crystal; space group; theory; result
C16H14Cr2O4Se; C2/c; r²SCAN+rVV10; "hull distance 311 meV atom⁻¹; cohesive energy (E_coh) 5.02 eV/atom; ρ 1.93 g/cc"
barium rhodium phosphide (BaRh5P2); Immm; r²SCAN; "minimum Rh–P interatomic distance 2.27 Å; minimum Ba–Rh interatomic distance 3.25 Å"
Sr2ZrIrO6; P21/c; HSE; computed band gap 1.1 eV
C7H16N2O; P21212; r²SCAN+rVV10; "m_h* along a 12 mₑ; b-axis hole mass m_h,b 14 mₑ"
Y4PtSe2S; P2/m; r²SCAN; "Im ε_inter at ħω = 0.5 eV 48; Im ε_inter at ħω = 0.75 eV 30; Im ε_inter at ħω = 1 eV 16; Im ε_inter at ħω = 1.25 eV 9.1; Im ε_inter at ħω = 1.5 eV 5.9; Im ε_inter at ħω = 2 eV 4.6"
LaAg2In3 intermetallic; C2/m; r²SCAN; ΔH_f -0.3 eV/atom
Ba2CuGeSi2; Fmmm; r²SCAN; "Ba 5d partial density of states at the Fermi level per eV per Ba atom 0.20; Cu 3d partial density of states at the Fermi level per eV per Cu atom 0.027; Ge 4s partial density of states at the Fermi level per eV per Ge atom 0.009; Ge 4p partial density of states at the Fermi level per eV per Ge atom 0.087; Si 3p partial density of states at the Fermi level per eV per Si atom 0.16"
magnesium zinc hafnium oxide (MgZnHfO4); Imma; r²SCAN; "modulus of elasticity in shear 76.7 GPa; Young's modulus 198 GPa; lateral contraction ratio ν 0.29; ρ 6.78 g/cc; bulk modulus (K) 154 GPa; Ranganathan–Ostoja-Starzewski anisotropy index 0.53"
HfPd9Ag2 intermetallic; P4/mmm; r²SCAN; computed band gap 0.0 eV
Au6ZnIn intermetallic; Fmmm; r²SCAN; "Im ε_inter at ħω = 0.5 eV 74; Im ε_inter at ħω = 0.75 eV 41; Im ε_inter at ħω = 1 eV 21; Im ε_inter at ħω = 1.25 eV 13; Im ε_inter at ħω = 1.5 eV 8.7; Im ε_inter at ħω = 2 eV 6.3"
LaRhPd2Ga4; R-3m; r²SCAN; "Im ε_inter at ħω = 3 eV 11; Im ε_inter at ħω = 5 eV 7.8"
Na2LiAsBr6; R3; r²SCAN+rVV10; "absolute value of eQV_zz/h at the arsenic nucleus 2.11 MHz; maximum arsenic nuclear quadrupole resonance (NQR) frequency 1.06 MHz"